Simulation summary

| Formula | System | Method | Remark | Result |
|---|---|---|---|---|
| bare Mo(110) | ordered monolayer of the amine C6H7N (R-NH2 → RNH2*, R = phenyl), 4.09 molecules per nm², 2 per cell | rev-vdW-DF2 | this kind of calculation missed its lab check; such tilts were far too large | mean θ_tilt (tail axis to surface normal) 56.5 ° |
| pristine W(110) | reaction CHO2* → CHO* + O* at a full inhibitor layer of HCOOH (bound by HCOOH → CHO2* + ½ H2; 7.4 per nm²), 1.48 nm² of surface per supercell | r2SCAN+rVV10 | this method missed its lab check on layers' densities and losses; a higher saddle may lie on the way | ΔE‡ 1.70 eV |